First-principles data

amorphous InGaZnO_x (In/Ga/Zn molar ratio 3/1/1), O atom (bonded to 2 In and 1 Ga; 3.26 Å from the defect) at an O vacancy (charge +2; the missing O was bonded to 3 In; nearest metals In at 2.2 Å, In at 2.5 Å, In at 3.1 Å, Ga at 3.5 Å and In at 3.5 Å) | LAK on r2SCAN geometries (remark: such values missed their lab check; a learned potential made the glass) | ¹⁷O quadrupole coupling constant (C_Q) 3.87 MHz
amorphous InGaZnO_x (In/Ga/Zn molar ratio 3/2/1), O atom (bonded to 2 In, 1 Ga and 1 Zn; 2.80 Å from the defect) at an O vacancy (charge 0; the missing O was bonded to 1 In, 1 Ga and 1 Zn; nearest metals Zn at 1.5 Å, Ga at 1.7 Å, In at 2.5 Å, In at 3.1 Å and Ga at 3.4 Å) | HSE06 on r2SCAN geometries (remark: such values missed their lab check; a learned potential made the glass) | ¹⁷O quadrupole coupling constant (C_Q) 1.45 MHz
amorphous indium zinc oxide with an atomic In:Zn ratio of 1:5, O atom (neighbours Zn at 1.94 Å (which has 3 O), Zn at 1.98 Å (4 O), Zn at 2.05 Å (4 O), Zn at 2.25 Å (3 O); 2.91 Å from the defect) at an O vacancy (charge 0; the missing O was bonded to 1 In and 3 Zn; nearest metals Zn at 1.5 Å, Zn at 2.0 Å, Zn at 2.4 Å, In at 2.5 Å and Zn at 3.1 Å) | LAK on r2SCAN geometries (remark: such values missed their lab check; a learned potential made the glass) | ¹⁷O quadrupole coupling constant (C_Q) -2.55 MHz | electric-field-gradient (EFG) asymmetry η 0.55
amorphous gallium zinc oxide with an atomic Ga:Zn ratio of 1:1, O atom (bonded to 3 Ga and 1 Zn; 2.51 Å from the defect) at an O vacancy (charge 0; the missing O was bonded to 1 Ga and 3 Zn; nearest metals Zn at 1.6 Å, Zn at 1.6 Å, Zn at 1.9 Å, Ga at 2.2 Å and Ga at 3.2 Å) | DFT (r2SCAN) (remark: such values missed their lab check; a learned potential made the glass) | ¹⁷O quadrupole coupling constant (C_Q) 2.99 MHz | electric-field-gradient (EFG) asymmetry η 0.52
amorphous Ga-Zn oxide (Ga:Zn = 1:5), O atom (bonded to 1 Ga and 2 Zn at 1.84 to 1.96 Å) (the lower in coupling of 2 such), defect-free, quenched sample 4 | HSE06 on r2SCAN geometries (remark: such values missed their lab check; a learned potential made the glass) | ¹⁷O quadrupole coupling constant (C_Q) 2.75 MHz
amorphous In-Zn oxide (In:Zn = 1:1), O atom (neighbours Zn at 1.97 Å (which has 4 O), In at 2.09 Å (4 O), In at 2.16 Å (6 O), Zn at 2.23 Å (4 O); 2.84 Å from the defect) at an O vacancy (charge 0; the missing O was bonded to 3 In; nearest metals In at 2.0 Å, In at 2.3 Å, In at 2.6 Å, Zn at 3.2 Å and Zn at 3.3 Å) | DFT (r2SCAN) (remark: such values missed their lab check; a learned potential made the glass; it may ionize in a larger cell) | ¹⁷O quadrupole coupling constant (C_Q) 3.14 MHz | electric-field-gradient (EFG) asymmetry η 0.70
amorphous InGaZnO_x (In/Ga/Zn molar ratio 1/4/1), O atom (of a hydroxyl; neighbours Zn at 1.96 Å (which has 4 O), Ga at 2.12 Å (5 O), In at 2.52 Å (6 O); H at 0.961 Å; 0.96 Å from the defect) at interstitial H (charge -1; as a hydroxyl; nearest metals Ga at 2.4 Å, Zn at 2.4 Å, Ga at 2.5 Å, Ga at 2.5 Å and In at 2.8 Å) | HSE06 on r2SCAN geometries (remark: such values missed their lab check; a learned potential made the glass; metals trap two of the electrons, and in HSE06 such forms are almost never as stable as charge +1) | ¹⁷O quadrupole coupling constant (C_Q) -6.53 MHz | electric-field-gradient (EFG) asymmetry η 0.85
amorphous InGaZnO4 of low density (5.53 g/cm³), O atom (bonded to 1 In, 1 Ga and 2 Zn; 3.93 Å from the defect) at interstitial H (charge +1; as a hydroxyl; nearest metals In at 2.5 Å, In at 2.6 Å, Ga at 2.9 Å, In at 3.2 Å and In at 3.5 Å) | LAK on r2SCAN geometries (remark: such values missed their lab check; a learned potential made the glass) | ¹⁷O quadrupole coupling constant (C_Q) 2.35 MHz
amorphous gallium zinc oxide with an atomic Ga:Zn ratio of 2:1, O atom (bonded to 2 Ga and 1 Zn; 2.90 Å from the defect) at an O vacancy with one H 2.8 Å away (charge -1; as H on metal; the missing O was bonded to 2 Ga and 1 Zn; the metals nearest to the vacant site are Ga at 1.5 Å, Ga at 1.5 Å, Zn at 2.6 Å, Ga at 3.5 Å and Zn at 3.5 Å) | DFT (r2SCAN) (remark: such values missed their lab check; a learned potential made the glass; metals trap two of the electrons) | ¹⁷O quadrupole coupling constant (C_Q) 5.22 MHz | electric-field-gradient (EFG) asymmetry η 0.86
amorphous In-Ga oxide (In:Ga = 1:1), O atom (bonded to 2 In and 2 Ga at 1.87 to 2.47 Å), defect-free, quenched sample 8 | HSE06 on r2SCAN geometries (remark: such values missed their lab check; a learned potential made the glass) | ¹⁷O quadrupole coupling constant (C_Q) -3.45 MHz
amorphous InGaZnO_x (In/Ga/Zn molar ratio 5/1/6), O atom (bonded to 1 In and 2 Zn; 3.97 Å from the defect) at interstitial H (charge +1; as a hydroxyl; nearest metals In at 2.4 Å, Zn at 2.5 Å, In at 2.6 Å, In at 2.7 Å and In at 3.0 Å) | LAK on r2SCAN geometries (remark: such values missed their lab check; a learned potential made the glass) | ¹⁷O quadrupole coupling constant (C_Q) -3.00 MHz
amorphous gallium zinc oxide with an atomic Ga:Zn ratio of 5:1, O atom (bonded to 2 Ga; 2.50 Å from the defect) at an O vacancy (charge +2; the missing O was bonded to 3 Ga; nearest metals Ga at 2.0 Å, Ga at 2.1 Å, Ga at 2.7 Å, Ga at 2.7 Å and Zn at 3.2 Å) | HSE06 on r2SCAN geometries (remark: such values missed their lab check; a learned potential made the glass; the sign means little, as η is near 1) | ¹⁷O quadrupole coupling constant (C_Q) -4.83 MHz
amorphous In-Ga-Zn oxide (In:Ga:Zn = 1:1:2), O atom (bonded to 2 In and 2 Zn; 3.15 Å from the defect) at an O vacancy holding one H (charge -1; as H on metal; the missing O was bonded to 1 In, 1 Ga and 1 Zn; nearest metals Ga at 1.7 Å, In at 2.2 Å, Zn at 2.4 Å, Zn at 3.1 Å and Zn at 3.2 Å) | DFT (r2SCAN) (remark: such values missed their lab check; a learned potential made the glass; it may ionize in a larger cell; metals trap two of the electrons, and in HSE06 such forms are almost never as stable as charge +1) | ¹⁷O quadrupole coupling constant (C_Q) 2.41 MHz | electric-field-gradient (EFG) asymmetry η 0.52
amorphous In2O3, O atom (bonded to 4 In; 3.93 Å from the defect) at interstitial H (charge +1; as a hydroxyl; nearest metals In at 2.5 Å, In at 2.6 Å, In at 2.7 Å, In at 2.8 Å and In at 2.9 Å) | HSE06 on r2SCAN geometries (remark: such values missed their lab check; a learned potential made the glass) | ¹⁷O quadrupole coupling constant (C_Q) -3.03 MHz
amorphous InGaZnO_x (In/Ga/Zn molar ratio 4/1/1), O atom (bonded to 2 In and 2 Zn; 3.95 Å from the defect) at an O vacancy holding one H (charge -1; as H on metal; the missing O was bonded to 3 In; nearest metals In at 1.4 Å, In at 2.2 Å, In at 2.6 Å, In at 3.6 Å and Ga at 3.8 Å) | DFT (r2SCAN) (remark: such values missed their lab check; a learned potential made the glass; metals trap two of the electrons, and in HSE06 such forms are almost never as stable as charge +1; includes a lasting rearrangement of the glass) | ¹⁷O quadrupole coupling constant (C_Q) 3.79 MHz | electric-field-gradient (EFG) asymmetry η 0.48
amorphous InGaZnO_x (In/Ga/Zn molar ratio 10/1/1), O atom (bonded to 3 In; 2.80 Å from the defect) at an O vacancy holding two H (charge 0; as two H on metals; the missing O was bonded to 2 Ga and 1 Zn; nearest metals Ga at 1.6 Å, Ga at 2.1 Å, Zn at 2.1 Å, Ga at 3.2 Å and In at 3.5 Å) | DFT (r2SCAN) (remark: such values missed their lab check; a learned potential made the glass; includes a lasting rearrangement of the glass) | ¹⁷O quadrupole coupling constant (C_Q) 2.72 MHz | electric-field-gradient (EFG) asymmetry η 0.51
amorphous indium gallium oxide with an atomic In:Ga ratio of 3:1, O atom (bonded to 4 In; 3.50 Å from the defect) at an O vacancy (charge 0; the missing O was bonded to 4 In; nearest metals In at 1.7 Å, In at 2.3 Å, In at 2.6 Å, In at 2.7 Å and Ga at 2.9 Å) | HSE06 on r2SCAN geometries (remark: such values missed their lab check; a learned potential made the glass; it may ionize in a larger cell) | ¹⁷O quadrupole coupling constant (C_Q) 1.01 MHz
amorphous indium zinc oxide with an atomic In:Zn ratio of 5:1, O atom (bonded to 2 In and 2 Zn; 3.92 Å from the defect) at an O vacancy (charge +2; the missing O was bonded to 4 In; nearest metals In at 1.8 Å, In at 2.4 Å, In at 2.9 Å, In at 3.0 Å and Zn at 3.2 Å) | DFT (r2SCAN) (remark: such values missed their lab check; a learned potential made the glass) | ¹⁷O quadrupole coupling constant (C_Q) 2.67 MHz | electric-field-gradient (EFG) asymmetry η 0.58
amorphous indium gallium oxide with an atomic In:Ga ratio of 2:1, O atom (bonded to 3 In; 3.52 Å from the defect) at interstitial H (charge -1; as H on metal; nearest metals In at 1.9 Å, In at 1.9 Å, Ga at 2.3 Å, In at 3.2 Å and Ga at 3.3 Å) | HSE06 on r2SCAN geometries (remark: such values missed their lab check; a learned potential made the glass; usually not the lowest form at this charge) | ¹⁷O quadrupole coupling constant (C_Q) 5.56 MHz
amorphous indium zinc oxide with an atomic In:Zn ratio of 1:2, O atom (bonded to 1 In and 3 Zn; 3.19 Å from the defect) at an O vacancy holding one H (charge +1; as H on metal; the missing O was bonded to 1 In and 3 Zn; nearest metals Zn at 1.9 Å, Zn at 2.0 Å, In at 2.3 Å, Zn at 2.6 Å and Zn at 3.4 Å) | DFT (r2SCAN) (remark: such values missed their lab check; a learned potential made the glass) | ¹⁷O quadrupole coupling constant (C_Q) 4.02 MHz | electric-field-gradient (EFG) asymmetry η 0.25
amorphous InGaZnO_x (In/Ga/Zn molar ratio 1/2/1), O atom (bonded to 1 In, 1 Ga and 2 Zn; 2.87 Å from the defect) at interstitial H (charge -1; as a hydroxyl; nearest metals In at 2.5 Å, Zn at 2.6 Å, In at 2.7 Å, In at 2.7 Å and Zn at 2.8 Å) | LAK on r2SCAN geometries (remark: such values missed their lab check; a learned potential made the glass; it may ionize in a larger cell; metals trap two of the electrons, and in HSE06 such forms are almost never as stable as charge +1; includes a lasting rearrangement of the glass) | ¹⁷O quadrupole coupling constant (C_Q) 3.48 MHz
amorphous InGaZnO_x (In/Ga/Zn molar ratio 2/3/1), O atom (bonded to 2 In and 2 Zn; 3.60 Å from the defect) at an O vacancy (charge 0; the missing O was bonded to 1 In, 1 Ga and 2 Zn; nearest metals Ga at 1.3 Å, Zn at 1.8 Å, Zn at 1.9 Å, In at 2.4 Å and In at 3.3 Å) | HSE06 on r2SCAN geometries (remark: such values missed their lab check; a learned potential made the glass) | ¹⁷O quadrupole coupling constant (C_Q) -2.25 MHz
amorphous In-Ga oxide (In:Ga = 1:5), O atom (bonded to 3 Ga; 3.14 Å from the defect) at an O vacancy with one H 4.1 Å away (charge +1; as H on metal; the missing O was bonded to 3 Ga; the metals nearest to the vacant site are Ga at 2.2 Å, Ga at 2.6 Å, Ga at 2.9 Å, Ga at 3.1 Å and Ga at 3.1 Å) | DFT (r2SCAN) (remark: such values missed their lab check; a learned potential made the glass) | ¹⁷O quadrupole coupling constant (C_Q) 5.12 MHz | electric-field-gradient (EFG) asymmetry η 0.41
amorphous In-Zn oxide (In:Zn = 1:3), O atom (bonded to 2 In and 1 Zn; 2.57 Å from the defect) at interstitial H (charge +1; as a hydroxyl; nearest metals Zn at 2.4 Å, In at 2.5 Å, Zn at 2.5 Å, In at 2.6 Å and Zn at 3.0 Å) | LAK on r2SCAN geometries (remark: such values missed their lab check; a learned potential made the glass) | ¹⁷O quadrupole coupling constant (C_Q) 4.37 MHz
amorphous In-Ga oxide (In:Ga = 1:2), O atom (bonded to 3 Ga; 3.32 Å from the defect) at interstitial H (charge +1; as a hydroxyl; nearest metals Ga at 2.5 Å, Ga at 2.6 Å, Ga at 2.8 Å, Ga at 2.9 Å and In at 3.1 Å) | HSE06 on r2SCAN geometries (remark: such values missed their lab check; a learned potential made the glass; includes a lasting rearrangement of the glass) | ¹⁷O quadrupole coupling constant (C_Q) 6.32 MHz
amorphous InGaZnO_x (In/Ga/Zn molar ratio 3/1/2), O atom (bonded to 2 In, 1 Ga and 1 Zn; 3.04 Å from the defect) at an O vacancy holding two H (charge 0; as two H on metals; the missing O was bonded to 4 In; nearest metals In at 2.1 Å, In at 2.2 Å, In at 2.5 Å, In at 2.5 Å and Ga at 3.6 Å) | DFT (r2SCAN) (remark: such values missed their lab check; a learned potential made the glass) | ¹⁷O quadrupole coupling constant (C_Q) 4.10 MHz | electric-field-gradient (EFG) asymmetry η 0.22
amorphous InGaZnO_x (In/Ga/Zn molar ratio 1/3/6), O atom (bonded to 4 Zn; 3.19 Å from the defect) at an O vacancy holding one H (charge +1; as H on metal; the missing O was bonded to 1 Ga and 3 Zn; nearest metals Zn at 1.7 Å, Zn at 2.1 Å, Ga at 2.7 Å, Zn at 2.7 Å and Ga at 3.5 Å) | DFT (r2SCAN) (remark: such values missed their lab check; a learned potential made the glass) | ¹⁷O quadrupole coupling constant (C_Q) 1.62 MHz | electric-field-gradient (EFG) asymmetry η 0.78
Ga2O3 in the amorphous state, O atom (bonded to 3 Ga at 1.86 to 1.90 Å) (the 4th highest in coupling of 4 such), non-defective cell, melt-quench realization 7 | HSE06 on r2SCAN geometries (remark: such values missed their lab check; a learned potential made the glass) | ¹⁷O quadrupole coupling constant (C_Q) 5.52 MHz
amorphous indium zinc oxide with an atomic In:Zn ratio of 2:1, O atom (bonded to 2 In and 1 Zn; to 3 In and 1 Zn without the defect; 1.93 Å from the defect) at an O vacancy (charge +2; the missing O was bonded to 4 In and 1 Zn; nearest metals In at 2.3 Å, In at 2.3 Å, Zn at 2.4 Å, In at 2.4 Å and In at 2.5 Å) | DFT (r2SCAN) (remark: such values missed their lab check; a learned potential made the glass) | ¹⁷O quadrupole coupling constant (C_Q) 4.59 MHz | electric-field-gradient (EFG) asymmetry η 0.25
amorphous Ga-Zn oxide (Ga:Zn = 1:2), O atom (neighbours Zn at 1.86 Å (which has 2 O), Zn at 1.90 Å (4 O), Zn at 2.05 Å (4 O), Zn at 2.10 Å (4 O); 2.67 Å from the defect) at an O vacancy (charge 0; the missing O was bonded to 1 Ga and 3 Zn; nearest metals Zn at 1.4 Å, Ga at 1.7 Å, Zn at 2.5 Å, Zn at 2.7 Å and Zn at 2.8 Å) | HSE06 on r2SCAN geometries (remark: such values missed their lab check; a learned potential made the glass) | ¹⁷O quadrupole coupling constant (C_Q) -2.66 MHz | electric-field-gradient (EFG) asymmetry η 0.67
amorphous InGaZnO_x (In/Ga/Zn molar ratio 2/1/3), O atom (bonded to 1 In, 1 Ga and 2 Zn; 2.84 Å from the defect) at an O vacancy (charge 0; the missing O was bonded to 3 In and 1 Zn; nearest metals In at 1.9 Å, Zn at 2.3 Å, In at 2.4 Å, In at 2.5 Å and Zn at 2.8 Å) | DFT (r2SCAN) (remark: such values missed their lab check; a learned potential made the glass; it may ionize in a larger cell) | ¹⁷O quadrupole coupling constant (C_Q) -2.28 MHz | electric-field-gradient (EFG) asymmetry η 0.76
amorphous InGaZnO_x (In/Ga/Zn molar ratio 1/1/4), O atom (bonded to 1 Ga and 2 Zn; to 1 Ga and 3 Zn without the defect; 1.75 Å from the defect) at interstitial H (charge +1; as a hydroxyl; nearest metals Zn at 2.3 Å, Ga at 2.4 Å, Zn at 2.5 Å, Ga at 2.6 Å and Zn at 3.1 Å) | DFT (r2SCAN) (remark: such values missed their lab check; a learned potential made the glass; includes a lasting rearrangement of the glass) | ¹⁷O quadrupole coupling constant (C_Q) 3.80 MHz | electric-field-gradient (EFG) asymmetry η 0.21